formula  space group  functional  in-plane strain for the best match to the MgO(001) substrate without symmetry breaking [%]  minimum matching area on MgO(001) within 2% lattice mismatch [Å²]  lattice mismatch strain with MgO(001) for the best simple match that retains symmetry [%]  ε$_{misfit}$ on MgO(001) (best simple lattice match) [%]
FeMnB$_{2}$  I4$_{1}$md, tetragonal  DFT-r2SCAN  1.2  9  1.2  1.2